DFT results

cubic hafnium(IV) nitride (space group I-43d, #220) by HSE06 with spin-orbit coupling where it matters, over all directions → conduction-band effective mass 0.41 m0
pyrite-type SnN₂ by HSE06 with spin-orbit coupling where it matters → conduction-band effective mass 0.69 m0
Al(NO₃)₃·6H₂O (space group C2/c, #15) by r2SCAN → conduction-band effective mass 11.79 m0
strontium hafnate (SrHfO₃) (space group Pnma, #62) by r2SCAN, without spin-orbit coupling, over all directions → conduction-band effective mass 0.73 m0
ordered Ga₀.₂₅Al₀.₇₅N (space group Pm, #6) by r2SCAN → conduction-band effective mass 0.30 m0
Dy₂GeI₂ (space group R-3m, #166) by r2SCAN, without spin-orbit coupling → conduction-band effective mass 0.32 m0
Tl₃GeTe₃ (space group P-1, #2) by HSE06 with spin-orbit coupling where it matters, over all directions → conduction-band effective mass 0.40 m0
GaGeSe (space group R-3m) by HSE06 with spin-orbit coupling where it matters, over all directions → conduction-band effective mass 0.12 m0
lutetium(III) selenide (Lu₂Se₃) (space group Fddd, #70) by r2SCAN, without spin-orbit coupling, over all directions → conduction-band effective mass 0.38 m0
Ga₂SiTe (space group I-42d, #122) by HSE06 with spin-orbit coupling where it matters, over all directions → conduction-band effective mass 0.38 m0
barium hexaselenohypodiphosphate (Ba₂P₂Se₆) (space group P2₁/c, #14) by HSE06 with spin-orbit coupling where it matters → conduction-band effective mass 1.07 m0
ordered Hf₀.₅Zr₀.₅S₃ (space group Pm, #6) by r2SCAN+rVV10, without spin-orbit coupling, over all directions → conduction-band effective mass 0.76 m0